Computed values

Crystal  Symmetry  System  Functional  Result  lab value
ThMnCuSi2  P42/mmc  -  DFT-PBE  highest magnetic moment on any atom 2.33 Bohr magnetons; saturation magnetization 0.00 T; spin polarization ratio at the Fermi energy (absolute value) 0.0 %; E(lowest non-FM order) − E(FM) -1 meV per magnetic atom  -
silver orthovanadate  R3m  -  r2SCAN+rVV10  ΔE$_{f}$ -1.19 eV per atom  -
yttrium oxyfluoride  Imma  -  DFT-r2SCAN  mass per unit volume 3.89 g/cm^3; cohesive energy 6.59 eV per atom  YOF (rhombohedral, R-3m): density 5.23 g/cm³ (powder, X-ray density, X-ray diffraction)
La2TiVO6  P21/c  -  DFT-r2SCAN  ΔE$_{f}$ -3.45 eV per atom  -
cesium tetrachloroferrate(III)  C2/m  -  r2SCAN+U+rVV10  total magnetic moment per atom 0.00 μB per atom  -
La2Sn5  Cmmm  -  DFT-PBE  calculated E$_{gap}$ 0.00 eV  -
Ce2B7C  Pmc21  -  DFT-PBE  modulus of elasticity in shear 179.1 GPa; Young's modulus 411 GPa  -
AgMnF4  P21/c  -  DFT-PBE  mass per unit volume 4.45 g/cm^3; energy relative to competing phases -1 meV per atom; cohesive energy 3.82 eV per atom  -
Mn$_{3}$Rh$_{4}$Sb$_{3}$  P$\bar{3}$m1  -  r2SCAN+rVV10  total magnetic moment per atom 1.27 μB per atom  -
TaTe$_{3}$  P6$_{3}$/mcm  -  r2SCAN+rVV10  volume per atom 29.8 Å³ per atom  -
ZrTiCu$_{2}$  Fm$\bar{3}$m  -  DFT-r2SCAN  highest magnetic moment on any atom 0.92 Bohr magnetons; saturation magnetization 0.33 T; spin polarization ratio at the Fermi energy (absolute value) 17 %; E(lowest non-FM order) − E(FM) 50 meV per magnetic atom  -
LiSrAs  P63/mmc  no spin  DFT-r2SCAN  ΔE$_{f}$ -1.21 eV per atom  -
CaTi$_{2}$Ga$_{4}$  I4/mmm  -  DFT-PBE  mass per unit volume 5.43 g/cm^3; energy relative to competing phases 55 meV per atom; cohesive energy 3.72 eV per atom; electronic DOS g(E$_{F}$) 0.86 per eV per atom  -
BaCa$_{4}$S$_{5}$  C2/m  -  r2SCANh  calculated E$_{gap}$ 3.28 eV  -
SrCd2Ga2  I4/mmm  -  DFT-r2SCAN  calculated E$_{gap}$ 0.00 eV  -
Sr$_{7}$Co$_{2}$O$_{10}$  Immm  -  DFT-r2SCAN  total magnetic moment per atom 0.00 μB per atom  -